Computed values

- monoclinic zirconia, N–Hf complex (N_O–Hf_Zr), charge +4, at a 3-fold site of O, C1 symmetry: r²SCAN mean N–O distance (defect N to 2 O neighbours) 1.362 Å, total spin magnetic moment 1 μB
- hafnium oxide (HfO2) [Pca2_1], N–Al complex (N_O–Al_Hf), charge +3, at a 3-fold site of O, C1 symmetry: r²SCAN mean N–O distance (defect N to 2 O neighbours) 1.350 Å, mean Al–O distance (defect Al to 3 O neighbours) 1.824 Å, total spin magnetic moment 1 μB
- rhombohedral LaAlO3 [R-3c], N on O's site next to a vacancy of La, charge +1, C1 symmetry: r²SCAN mean N–O distance (defect N to 2 O neighbours) 1.387 Å, total spin magnetic moment 1 μB